Calculated properties

CuAlTeSe in Cc, #9 by DFT (r2SCAN) -> elastic stiffness C11 107 GPa, elastic stiffness C12 29.7 GPa, elastic stiffness C13 51.6 GPa, elastic stiffness C22 107 GPa, elastic stiffness C23 51.5 GPa, elastic stiffness C33 88.7 GPa
CaLaGa3S7 in P21, #4 by DFT (r2SCAN) -> elastic stiffness C46 3.4 GPa
silver aluminium oxide (AgAlO2) in Pna21, #33 by DFT (r2SCAN) -> elastic stiffness C11 137 GPa, elastic stiffness C12 94.1 GPa, elastic stiffness C13 96.0 GPa, elastic stiffness C22 188 GPa, elastic stiffness C23 116 GPa, elastic stiffness C33 192 GPa
Fe3B7O14 in Cc, #9 by r2SCAN+U and HSE06 -> elastic stiffness C44 92.1 GPa, elastic stiffness C55 91.0 GPa, elastic stiffness C66 108 GPa, elastic stiffness C15 7.8 GPa, elastic stiffness C25 -6.1 GPa, elastic stiffness C35 1.8 GPa
CaLaCrTiO6 in Pc, #7 by r2SCAN+U and HSE06 -> elastic stiffness C11 329 GPa, elastic stiffness C12 136 GPa, elastic stiffness C13 130 GPa, elastic stiffness C22 304 GPa, elastic stiffness C23 111 GPa, elastic stiffness C33 335 GPa
Bi2CuMnO6 in C2, #5 by r2SCAN+U and HSE06 -> elastic stiffness C46 -3.5 GPa
MnAlW2O8 in Pc, #7 by r2SCAN+U and HSE06 -> elastic stiffness C46 4.7 GPa
barium zinc fluoride (BaZnF4) in Cmc21, #36 by DFT (r2SCAN) -> elastic stiffness C11 139 GPa, elastic stiffness C12 44.9 GPa, elastic stiffness C13 67.5 GPa, elastic stiffness C22 76.8 GPa, elastic stiffness C23 35.1 GPa, elastic stiffness C33 84.9 GPa
gallium monotelluride (GaTe) in R3m, #160 by r2SCAN+rVV10 and r2SCAN -> elastic stiffness C11 81.8 GPa, elastic stiffness C12 20.7 GPa, elastic stiffness C13 9.6 GPa, elastic stiffness C33 27.6 GPa, elastic stiffness C44 9.6 GPa, elastic stiffness C14 2.6 GPa
AgInSnSe4 in I-4, #82 by r2SCAN+rVV10 and r2SCAN -> elastic stiffness C16 0.5 GPa
magnesium orthotellurate (Mg3TeO6) in R3, #146 by DFT (r2SCAN) -> elastic stiffness C11 287 GPa, elastic stiffness C12 107 GPa, elastic stiffness C13 79.4 GPa, elastic stiffness C33 263 GPa, elastic stiffness C44 81.9 GPa, elastic stiffness C14 13.1 GPa
MgMn2Ge4O12 in C2, #5 by r2SCAN+U and HSE06 -> elastic stiffness C44 52.5 GPa, elastic stiffness C55 56.8 GPa, elastic stiffness C66 59.2 GPa, elastic stiffness C15 15.2 GPa, elastic stiffness C25 2.3 GPa, elastic stiffness C35 -4.2 GPa
Sr4SnSe5 in I4, #79 by r2SCAN+rVV10 and r2SCAN -> elastic stiffness C11 101 GPa, elastic stiffness C12 24.4 GPa, elastic stiffness C13 13.0 GPa, elastic stiffness C33 105 GPa, elastic stiffness C44 18.5 GPa, elastic stiffness C66 30.0 GPa
Ca5(BO3)3F in Cm, #8 by DFT (r2SCAN) -> elastic stiffness C46 5.7 GPa
Ba3Lu4O9 in R3 by DFT (r2SCAN) -> elastic stiffness C11 213 GPa, elastic stiffness C12 91.1 GPa, elastic stiffness C13 60.3 GPa, elastic stiffness C33 234 GPa, elastic stiffness C44 44.5 GPa, elastic stiffness C14 -2.8 GPa
Cu3TaTeSe2S in Cm by DFT (r2SCAN) -> elastic stiffness C44 24.1 GPa, elastic stiffness C55 22.5 GPa, elastic stiffness C66 31.0 GPa, elastic stiffness C15 1.4 GPa, elastic stiffness C25 3.4 GPa, elastic stiffness C35 3.7 GPa